Calculated properties

compound, symmetry, system, theory, remark, result
heavily doped AlP (F-43m) with 1.56% substitution of P by Ge ([Ge] = 3.8×10²⁰ cm⁻³), -, "periodic array of neutral dopants, at the undoped r2SCAN lattice, site symmetry 3m, no spin-orbit coupling", LAK on r²SCAN geometries, "not checked against measurements; another form is close in energy, and other methods may prefer it; the valence band edge is ill-defined", theoretical mean energy of the majority-spin Ge p level in the gap above the valence band edge 0.05 eV; theoretical lower edge of the majority-spin Ge p in-gap level relative to the valence band maximum -0.09 eV; theoretical upper edge of the majority-spin Ge p in-gap level relative to the VBM 0.19 eV; occupation of the in-gap majority-spin Ge p state 100 %; localisation on Ge of the majority-spin Ge p defect level in the gap 26 %
beta-Ga2O3, No. 12, "Zr–Fe defect pair (ZrGa–FeGa), charge +1, spin 5/2, on the Ga site with 6 O at a mean 2.00 Å and the Ga site with 6 O at a mean 2.00 Å, about C1 symmetry, nucleus: O with 1 Ga at 1.85 Å, 1 Fe at 2.01 Å and 1 Zr at 2.01 Å, 2.01 Å from the atom with the most spin", HSE, -, principal component of A(¹⁷O) with the smallest absolute value -9.27 MHz; oxygen-17 hyperfine interaction tensor eigenvalue with the middle absolute value -10.4 MHz; ¹⁷O principal hyperfine coupling constant (largest in magnitude) -16.3 MHz; core contribution to the ¹⁷O Fermi contact term 2.58 MHz
"clean, distorted cubic TaN(100) surface", -, "C atom (bonded to H and 2 C, and to Ta of the surface; C-C 1.37 to 1.48 Å, C-surface Ta 2.82 Å; one of 4 alike) of intact adsorbed benzene, coverage 0.65 per nm²", r²SCAN on r²SCAN+rVV10 geometries, "the thin slab distorts; the surface is metastable, as it has a lower form", ground-state partial charge on C from Bader analysis -0.16 e; Bader charge of C with the core hole (hole charge included) -1.25 e; Bader electrons gained by the adsorbate upon core-hole creation (overestimates the charge transfer) 0.75; CLS_max − CLS_min for C 1s over like atoms (initial state) 0.07 eV
amorphous ternary oxide containing indium and gallium in a mole ratio of 1 to 2, -, "Ga atom (bonded to 4 O; 3.72 Å from the defect) at interstitial H (charge -1; as H on metal; nearest metals Ga at 1.8 Å, In at 2.1 Å, In at 2.4 Å, In at 3.3 Å and Ga at 3.5 Å)", HSE06 on r²SCAN geometries, such values missed their lab check; a learned potential made the glass; usually not the lowest form at this charge; includes a lasting rearrangement of the glass, nuclear quadrupole coupling constant C_Q of ⁷¹Ga 23.7 MHz